formula & functional & remark & 0 K thermochemical limit for the reaction [eV] \\
\hline
gas-phase dissociative electron attachment e⁻ + Sc(iPr)Cl2 → Sc(iPr)Cl⁻ (rearranged) + Cl & CCSD(T)//ωB97X-D3(BJ) & not checked against measurements; spin-contaminated & 4.40 \\